DFT results

Within r²SCAN + transition-state theory, interstitial H in amorphous In-Si-O with an In/Si atomic ratio of 5/1 (independent structural model 2 with 155 atoms) (remark: a learned potential made the glass; not checked against measurements) is found to have a proton/deuteron diffusivity ratio (100 °C) of 1.4, a proton/deuteron diffusivity ratio (200 °C) of 1.3, a proton/deuteron diffusivity ratio (300 °C) of 1.3 and a proton/deuteron diffusivity ratio (400 °C) of 1.2.
hydrogen interstitial defect in amorphous In-Ga-Zn oxide of metal composition In:Ga:Zn = 3:1:1 (independent structural model 8 with 168 atoms) was studied in r²SCAN + transition-state theory (remark: a learned potential made the glass; not checked against measurements), where its proton/deuteron diffusivity ratio (100 °C) equals 4.1, its proton/deuteron diffusivity ratio (200 °C) equals 2.8 and its proton/deuteron diffusivity ratio (300 °C) equals 2.3.
interstitial H in amorphous In-Ti-O with an In/Ti atomic ratio of 5/1 (independent structural model 5 with 155 atoms) was studied in r²SCAN + transition-state theory (remark: a learned potential made the glass; not checked against measurements), where its proton/deuteron diffusivity ratio (100 °C) equals 1.8, its proton/deuteron diffusivity ratio (200 °C) equals 1.6, its proton/deuteron diffusivity ratio (300 °C) equals 1.5 and its proton/deuteron diffusivity ratio (400 °C) equals 1.4.
hydrogen interstitial defect in amorphous In-Sn-Zn oxide of metal composition In:Sn:Zn = 3:1:2 (independent structural model 2 with 145 atoms) was studied in r²SCAN + transition-state theory (remark: a learned potential made the glass; not checked against measurements), where its proton/deuteron diffusivity ratio (100 °C) equals 2.1, its proton/deuteron diffusivity ratio (200 °C) equals 2.0, its proton/deuteron diffusivity ratio (300 °C) equals 1.9 and its proton/deuteron diffusivity ratio (400 °C) equals 1.7.